Simulation summary

When SrAu$_{5}$ (space group P6/mmm) is calculated with r²SCAN + SOC + Boltzmann transport (remark: the same calculation in r2SCAN missed its lab check), the phonon-limited electrical resistivity along a at 673 K is 66.0 μΩ·cm, the ρ$_{ph}$ along the c axis at 673 K is 24.9 μΩ·cm and the phonon-limited electrical resistivity at 673 K, averaged over directions is 42.5 μΩ·cm.